DFT results

r2SCAN meta-GGA run on amorphous In-Ga oxide (In:Ga = 1:1), Ga atom (bonded to 6 O; 3.72 Å from the defect) at an O vacancy with one H 3.3 Å away (charge -1; as H on metal; the missing O was bonded to 1 In and 2 Ga; the metals nearest to the vacant site are In at 1.5 Å, Ga at 1.7 Å, Ga at 2.7 Å, Ga at 3.5 Å and In at 3.7 Å) (remark: not checked against measurements; a learned potential made the glass; metals trap two of the electrons, and in HSE06 such forms are almost never as stable as charge +1; without the cell's charged background, about 0.2 eV higher per unit of positive charge; with the core hole its sign may differ) finished: initial-state Ga 1s binding energy relative to the average for gallium in the defect-free film = -0.10 eV, Ga 1s binding energy shift without final-state effects, relative to the same atom in the absence of the defect = 0.18 eV
r2SCAN meta-GGA run on amorphous InGaZnO_x (In/Ga/Zn molar ratio 3/2/1), Ga atom (bonded to 6 O; 3.04 Å from the defect) at interstitial H (charge +1; as a hydroxyl; nearest metals In at 2.4 Å, In at 2.6 Å, Ga at 3.0 Å, In at 3.1 Å and In at 3.3 Å) (remark: not checked against measurements; a learned potential made the glass; without the cell's charged background, about 0.2 eV higher per unit of positive charge; with the core hole its sign may differ) finished: initial-state Ga 1s binding energy relative to the average for gallium in the defect-free film = -0.08 eV, Ga 1s binding energy shift without final-state effects, relative to the same atom in the absence of the defect = 0.04 eV
r2SCAN meta-GGA run on amorphous In-Ga-Zn oxide (In:Ga:Zn = 1:4:1), Ga atom (bonded to 4 O; 3.70 Å from the defect) at an O vacancy (charge +2; the missing O was bonded to 3 Ga; nearest metals Ga at 2.4 Å, Ga at 2.7 Å, Ga at 2.9 Å, Ga at 3.3 Å and Ga at 3.5 Å) (remark: not checked against measurements; a learned potential made the glass; without the cell's charged background, about 0.2 eV higher per unit of positive charge; with the core hole its sign may differ) finished: initial-state Ga 1s binding energy relative to the average for gallium in the defect-free film = -0.18 eV, Ga 1s binding energy shift without final-state effects, relative to the same atom in the absence of the defect = -0.04 eV
r2SCAN meta-GGA run on amorphous In-Ga-Zn oxide (In:Ga:Zn = 1:1:2), Ga atom (bonded to 4 O; 2.54 Å from the defect) at interstitial H (charge -1; as H on metal; nearest metals Zn at 1.6 Å, Zn at 1.9 Å, Ga at 2.5 Å, Zn at 2.6 Å and Ga at 3.0 Å) (remark: not checked against measurements; a learned potential made the glass; usually not the lowest form at this charge; without the cell's charged background, about 0.2 eV higher per unit of positive charge; with the core hole its sign may differ) finished: initial-state Ga 1s binding energy relative to the average for gallium in the defect-free film = -0.09 eV, Ga 1s binding energy shift without final-state effects, relative to the same atom in the absence of the defect = 0.02 eV
r2SCAN meta-GGA run on amorphous InGaZnO_x (In/Ga/Zn molar ratio 1/3/2), Ga atom (bonded to 4 O; 3.96 Å from the defect) at an O vacancy holding one H (charge +1; as H on metal; the missing O was bonded to 2 Ga and 1 Zn; nearest metals Ga at 1.8 Å, Zn at 2.0 Å, Ga at 2.8 Å, Zn at 3.3 Å and Ga at 3.5 Å) (remark: not checked against measurements; a learned potential made the glass; includes a lasting rearrangement of the glass; without the cell's charged background, about 0.2 eV higher per unit of positive charge; with the core hole its sign may differ) finished: initial-state Ga 1s binding energy relative to the average for gallium in the defect-free film = 0.00 eV, Ga 1s binding energy shift without final-state effects, relative to the same atom in the absence of the defect = -0.11 eV
r2SCAN meta-GGA run on amorphous In-Ga oxide (In:Ga = 1:5), Ga atom (bonded to 4 O; 3.70 Å from the defect) at an O vacancy holding two H (charge 0; as two H on metals; the missing O was bonded to 1 In and 2 Ga; nearest metals Ga at 1.6 Å, Ga at 2.1 Å, In at 2.4 Å, Ga at 3.2 Å and Ga at 3.6 Å) (remark: not checked against measurements; a learned potential made the glass; with the core hole its sign may differ) finished: initial-state Ga 1s binding energy relative to the average for gallium in the defect-free film = -0.25 eV, Ga 1s binding energy shift without final-state effects, relative to the same atom in the absence of the defect = 0.04 eV
r2SCAN meta-GGA run on amorphous InGaZnO_x (In/Ga/Zn molar ratio 2/3/1), Ga atom (neighbours O at 1.80, 1.81, 1.82 and 1.91 Å; nearest metal Ga at 2.81 Å; 2.28 Å from the defect) at an O vacancy (charge +2; the missing O was bonded to 1 In and 2 Ga; nearest metals Ga at 2.3 Å, Ga at 2.4 Å, In at 2.6 Å, Zn at 2.8 Å and Ga at 3.1 Å) (remark: not checked against measurements; a learned potential made the glass; includes a lasting rearrangement of the glass; without the cell's charged background, about 0.2 eV higher per unit of positive charge; with the core hole its sign may differ) finished: initial-state Ga 1s binding energy relative to the average for gallium in the defect-free film = -0.05 eV, Ga 1s binding energy shift without final-state effects, relative to the same atom in the absence of the defect = 0.47 eV
r2SCAN meta-GGA run on a-Ga-Zn-O (cation ratio Ga:Zn = 5:1), Ga atom (bonded to 4 O; 2.83 Å from the defect) at an O vacancy holding one H (charge +1; as H on metal; the missing O was bonded to 2 Ga and 1 Zn; nearest metals Ga at 1.6 Å, Zn at 2.3 Å, Ga at 2.8 Å, Ga at 2.8 Å and Ga at 3.2 Å) (remark: not checked against measurements; a learned potential made the glass; without the cell's charged background, about 0.2 eV higher per unit of positive charge; with the core hole its sign may differ) finished: initial-state Ga 1s binding energy relative to the average for gallium in the defect-free film = 0.35 eV, Ga 1s binding energy shift without final-state effects, relative to the same atom in the absence of the defect = 0.09 eV